First-principles data

## KDyTe2 (R-3m)
r²SCAN results
formation energy: -1.6 eV atom⁻¹

## ordered HgS₀.₈Se₀.₂ (Cm)
HSE results
formation energy: -0.3 eV atom⁻¹

## PbSn₅Se₆ (C2/m)
SevenNet-l3i5 (machine-learned potential) results
formation energy: -0.5 eV atom⁻¹

## MgHg₂SeTe₂ (P3m1)
r2SCAN+D3(BJ) results
formation energy: -0.5 eV atom⁻¹